formula & space group & case & method & result \\
\hline
tantalum vanadium oxide (Ta2VO6) & C2/m, monoclinic & Cl substituting for O (Cl_O) (next to 1 Ta), 1-in-24 replacement & r²SCAN+D3(BJ) & highest spin magnetic moment among all atomic sites 2.364 Bohr magnetons \\
intermetallic V10Mo(0 0 1) surface & C2/m, monoclinic & 16.8 Å thick layer & DFT-PBEsol & electron work function 3.92 eV \\
Sn3S5Se & - & Bi substituting for S (Bi_S) (site 2 of 2) in a sheet, 1-in-20 replacement & MACE-MPA-0 (machine-learned potential) & substitution energy E_sub 1.52 eV \\
intermetallic NiRhAl4 & P4/mmm, tetragonal & - & PBEsol+DMFT & largest long-lived d-shell local moment in the paramagnetic state 0.038 Bohr magnetons; largest instantaneous d-shell magnetic moment 1.058 Bohr magnetons; m*/m_band 1.044 \\